Calculated properties

HSE predicts that S substituting for Br (SBr) in WOBr2I2 [C2/m] (10% S doping) has a D(E) averaged from about 0.4 eV below to about 0.4 eV above EF of 0.166 states/eV per atom.